Calculated properties

formula & case & method & remark & result \\
\hline
P42/nmc-phase Hf$_{0.25}$Zr$_{0.75}$O$_{2}$ whose cation sites are 6.25% Ca and whose O sites are 3.12% vacant, the vacancies compensating the dopant & no applied stress, one SQS realization with cell contents Zr$_{23}$Hf$_{7}$Ca$_{2}$O$_{62}$ & HSE06 on r²SCAN+rVV10 geometries & the same calculation in r2SCAN+rVV10 missed its lab check; the tetragonal cell is distorted, and is tetragonal only on average & energy relative to the polar Pca21 phase -23.1 meV per formula unit \\
layer of F atoms adsorbed on the (210) surface of TiSi terminated by Si and Ti & axes b < c < a, 5.1 F atoms/nm² & rev-vdW-DF2 & this method missed its lab check on pure metals & mean adsorption energy per F atom (F taken from gaseous HF minus ½ H2, negative if exothermic) -1.28 eV \\
(111) face of bare rhodium & ordered monolayer of the carboxylic acid C5H10O2 (R-COOH → RCOO* + ½ H2, R = butyl) & optB88-vdW on rev-vdW-DF2 geometries & this kind of calculation missed its lab check & packing density with the lowest energy per molecule (out of 4.02, 4.6 and 5.36) 4.60 molecules/nm² \\
transition state 2 of the aqueous Si(OH)$_{3}$-NH$_{2}$ + HF reaction (Si-N cleavage, silicon nitride cluster model) & 4 further explicit waters, etchant at 1 mol/L, associative path; at this point: Si-N breaks & B3LYP-D4/C-PCM & - & Si-N distance (bond to the leaving group) 2.740 Å; magnitude of the imaginary frequency 94 cm-1 \\
c-BN & complex formed by carbon replacing nitrogen and carbon replacing nitrogen, charge +1, spin 1/2, about C2v symmetry, nucleus: B with 4 N at 1.56 to 1.57 Å, 2.82 Å from the atom with the most spin & HSE06 & in a test radical the isotropic part was over 25% off the all-electron value & principal ¹¹B hyperfine value (smallest in size) -2.58 MHz; principal ¹¹B hyperfine value (middle in size) -3.25 MHz; principal ¹¹B hyperfine value (largest in size) -4.17 MHz; core-polarization part of the isotropic ¹¹B hyperfine coupling 0.53 MHz \\
surface reaction Al(CH$_{3}$)$_{2}$Cl* + CuI* → Al(CH$_{3}$)$_{2}$ClI* + Cu* on an Al/Cu-terminated η2-CuAl(001) slab in the b < c < a axis setting & - & r²SCAN+rVV10//rev-vdW-DF2 & the same calculation in rev-vdW-DF2 missed its lab check; no saddle was found on the path; further bonds break past the saddle & energy of the proposed path's top above the separately adsorbed reactants 1.28 eV \\
non-crystalline In–Ga–Zn oxide with [In]:[Ga]:[Zn] = 3:1:1 & Ga atom (bonded to 5 O; 3.74 Å from the defect) at an O vacancy with one H 3.6 Å away (charge -1; as H on metal; the missing O was bonded to 3 In; the metals nearest to the vacant site are Ga at 1.7 Å, In at 1.7 Å, In at 2.3 Å, In at 3.1 Å and In at 3.1 Å) & r2SCAN & not checked against measurements; a learned potential made the glass; it may ionize in a larger cell; metals trap two of the electrons, and in HSE06 such forms are almost never as stable as charge +1; without the cell's charged background, about 0.2 eV higher per unit of positive charge; with the core hole its sign may differ & initial-state Ga 1s binding-energy shift (relative to its element's mean in the defect-free film) -0.18 eV; initial-state Ga 1s binding-energy shift (relative to the same atom without the defect) -0.01 eV \\
Ti(N(CH3)2)4 adsorbed on Si-terminated C54-TiSi2(111) precovered with 13.2 H per nm² & 1.82 nm² cell & r²SCAN+rVV10//rev-vdW-DF2 & the same calculation in rev-vdW-DF2 missed its lab check on clean surfaces; the surface itself rearranges; the layer rearranges into a lower form than its reference; the layer has a lower arrangement that the search missed; the search may have missed a lower arrangement of the layer; may include a further rebuilding of the surface; the clean surface was searched harder than the layer & change in adsorption energy from the clean surface (positive if weaker) 0.34 eV \\